We ran DFT-r2SCAN on La6Ru6ZnCd2 [Immm, no. 71] and found that its mean distance from Cd to its 4 nearest neighbours is 2.847 Å.

We ran DFT-r2SCAN on Ti2TaMoCo12 [Fmm2, no. 42] (remark: doubtful) and found that its formation energy is -0.07 eV/atom.